{"compound": "Ru–CO bond cleavage in gas-phase Ru(CO)", "method": "ωB97M-V//ωB97X-D3(BJ)", "remark": "not checked against measurements; an atom's spin-orbit lowering may be too small", "bond dissociation energy at 0 K [eV]": 1.91}
{"compound": "gas-phase dissociation GaEtCl → GaEt + Cl", "method": "ωB97M-V//ωB97X-D3(BJ)", "remark": "not checked against measurements", "bond dissociation energy at 0 K [eV]": 2.99}
{"compound": "the gas-phase dissociation SnMe3(dmp) → SnMe3 + dmp", "system": "dmp: 3-dimethylaminopropyl", "method": "B2GP-PLYP-D3(BJ)//ωB97X-D3(BJ)", "remark": "not checked against measurements", "bond dissociation energy at 0 K [eV]": 2.93}
{"compound": "the gas-phase dissociation ZnFCl → ZnF + Cl", "method": "ωB97M-V//ωB97X-D3(BJ)", "remark": "not checked against measurements", "bond dissociation energy at 0 K [eV]": 4.39}
{"compound": "gas-phase bond fission of GaCl(NH₂) yielding Ga(NH₂) + Cl", "method": "CCSD(T)//ωB97X-D3(BJ)", "remark": "not checked against measurements", "bond dissociation energy at 0 K [eV]": 2.38}
{"compound": "gas-phase bond fission of SnH₂Cl yielding SnH₂ + Cl", "method": "r2SCAN-D4//ωB97X-D3(BJ)", "remark": "not checked against measurements", "bond dissociation energy at 0 K [eV]": 3.05}
{"compound": "the gas-phase dissociation ZrH(NHMe)3 → Zr(NHMe)3 + H", "method": "PBE0-D3(BJ)//ωB97X-D3(BJ)", "remark": "not checked against measurements", "bond dissociation energy at 0 K [eV]": 3.01}
{"compound": "the gas-phase dissociation C6H5Br → Ph + Br", "system": "parent molecule: bromobenzene", "method": "r2SCAN-D4//ωB97X-D3(BJ)", "remark": "not checked against measurements", "bond dissociation energy at 0 K [eV]": 3.38}
{"compound": "gas-phase bond fission of O₃ yielding O₂ + O", "system": "parent molecule: ozone", "method": "PBE0-D3(BJ)//ωB97X-D3(BJ)", "remark": "not checked against measurements", "bond dissociation energy at 0 K [eV]": 0.69}
{"compound": "gas-phase dissociation Me2S2 → CH3SSCH2 + H", "system": "parent molecule: dimethyl disulfide", "method": "ωB97M-V//ωB97X-D3(BJ)", "remark": "not checked against measurements", "bond dissociation energy at 0 K [eV]": 4.04}
{"compound": "gas-phase bond fission of RhHCl₂ yielding RhCl₂ + H", "method": "CCSD(T)//ωB97X-D3(BJ)", "remark": "not checked against measurements; a ground state's spin is unsure", "bond dissociation energy at 0 K [eV]": 2.38}
{"compound": "gas-phase bond fission of PF₂Br yielding PF₂ + Br", "method": "r2SCAN-D4//ωB97X-D3(BJ)", "remark": "not checked against measurements", "bond dissociation energy at 0 K [eV]": 3.02}
{"compound": "bond scission in a free SeBr(NH₂) molecule to form SeBr and NH₂", "method": "CCSD(T)//ωB97X-D3(BJ)", "remark": "not checked against measurements", "bond dissociation energy at 0 K [eV]": 2.51}
{"compound": "the gas-phase dissociation WF5(OiPr) → WF4(OiPr) + F", "method": "PBE0-D3(BJ)//ωB97X-D3(BJ)", "remark": "not checked against measurements", "bond dissociation energy at 0 K [eV]": 4.92}
{"compound": "gas-phase dissociation Se(NMe2)(OH) → Se(NMe2) + OH", "method": "ωB97M-V//ωB97X-D3(BJ)", "remark": "not checked against measurements", "bond dissociation energy at 0 K [eV]": 2.58}
{"compound": "gas-phase bond fission of IrF₆ yielding IrF₅ + F", "method": "r2SCAN-D4//ωB97X-D3(BJ)", "remark": "not checked against measurements; includes a large, rough spin-orbit shift", "bond dissociation energy at 0 K [eV]": 3.67}
{"compound": "gas-phase dissociation Hf(NMe2)(OMe) → Hf(OMe) + NMe2", "method": "PBE0-D3(BJ)//ωB97X-D3(BJ)", "remark": "not checked against measurements", "bond dissociation energy at 0 K [eV]": 3.76}
{"compound": "the gas-phase dissociation SiCl2(OSiH3) → SiCl2 + SiH3O", "method": "r2SCAN-D4//ωB97X-D3(BJ)", "remark": "not checked against measurements", "bond dissociation energy at 0 K [eV]": 3.89}
{"compound": "the gas-phase dissociation GaMe2(OiPr) → GaMe2 + OiPr", "method": "CCSD(T)//ωB97X-D3(BJ)", "remark": "not checked against measurements", "bond dissociation energy at 0 K [eV]": 4.32}
{"compound": "gas-phase dissociation iPrOH → CH3CH(CH2)OH + H", "system": "parent molecule: isopropanol", "method": "CCSD(T)//ωB97X-D3(BJ)", "remark": "not checked against measurements", "bond dissociation energy at 0 K [eV]": 4.34}
{"compound": "gas-phase dissociation ZrCp(OH) → ZrCp + OH", "method": "ωB97M-V//ωB97X-D3(BJ)", "remark": "not checked against measurements; a ground state's spin is unsure", "bond dissociation energy at 0 K [eV]": 5.68}
{"compound": "gas-phase bond fission of HfCl(OH) yielding Hf(OH) + Cl", "method": "r2SCAN-D4//ωB97X-D3(BJ)", "remark": "not checked against measurements; the spin-orbit correction may lower a closed shell slightly too much", "bond dissociation energy at 0 K [eV]": 5.28}
{"compound": "gas-phase dissociation InMe2I → InMeI + CH3", "method": "B2GP-PLYP-D3(BJ)//ωB97X-D3(BJ)", "remark": "not checked against measurements", "bond dissociation energy at 0 K [eV]": 2.54}
{"compound": "the gas-phase dissociation MgEt2 → MgEt + C2H5", "method": "ωB97M-V//ωB97X-D3(BJ)", "remark": "not checked against measurements", "bond dissociation energy at 0 K [eV]": 2.40}
{"compound": "gas-phase dissociation Al(C5Me5)Me2 → AlMe2 + C5Me5", "method": "PBE0-D3(BJ)//ωB97X-D3(BJ)", "remark": "not checked against measurements", "bond dissociation energy at 0 K [eV]": 3.14}
{"compound": "the gas-phase dissociation Ti(NMe2)(OH)3 → Ti(OH)3 + NMe2", "method": "B2GP-PLYP-D3(BJ)//ωB97X-D3(BJ)", "remark": "not checked against measurements", "bond dissociation energy at 0 K [eV]": 3.14}
{"compound": "bond scission in a free CoH(CO) molecule to form CoH and CO", "method": "ωB97M-V//ωB97X-D3(BJ)", "remark": "not checked against measurements; unsure, as CCSD(T) disagrees", "bond dissociation energy at 0 K [eV]": 1.23}
{"compound": "gas-phase dissociation Ti(NMe2)(OH)2 → Ti(OH)2 + NMe2", "method": "PBE0-D3(BJ)//ωB97X-D3(BJ)", "remark": "not checked against measurements", "bond dissociation energy at 0 K [eV]": 3.43}
{"compound": "gas-phase dissociation InMe3 → InMe2 + CH3", "method": "ωB97M-V//ωB97X-D3(BJ)", "remark": "not checked against measurements", "bond dissociation energy at 0 K [eV]": 2.73}
{"compound": "the gas-phase dissociation GeMe(NH2) → GeMe + NH2", "method": "ωB97M-V//ωB97X-D3(BJ)", "remark": "not checked against measurements", "bond dissociation energy at 0 K [eV]": 3.76}
{"compound": "gas-phase dissociation Al(EtCp)Me2 → Al(EtCp)Me + CH3", "method": "r2SCAN-D4//ωB97X-D3(BJ)", "remark": "not checked against measurements", "bond dissociation energy at 0 K [eV]": 3.02}
{"compound": "gas-phase dissociation InH3(py) → InH3 + pyridine", "system": "py: pyridine", "method": "r2SCAN-D4//ωB97X-D3(BJ)", "remark": "not checked against measurements", "bond dissociation energy at 0 K [eV]": 0.86}